Calculated properties

Al2B5N7 (space group C2, #5), P atom occupying a N lattice site (P_{N}) (site 1 of 4), P doping level: 3.57% by DD-r2SCANH => computed largest spacing between adjacent energy levels near the Fermi level 4.949 eV, computed HOMO-LUMO energy gap ΔEHL 4.949 eV
PbCd3Se2Te2 (space group Cm) by HSE06 => computed largest spacing between adjacent energy levels near the Fermi level 1.528 eV, computed HOMO-LUMO energy gap ΔEHL 1.528 eV